With WC, we obtain for hexagonal InCdMg6 [P-6m2, hexagonal] (remark: doubtful: it includes the strain energy of another functional's geometry) an energy of mixing from Mg3Cd and Mg3In in the P63/mmc structure of 4.626 meV/atom.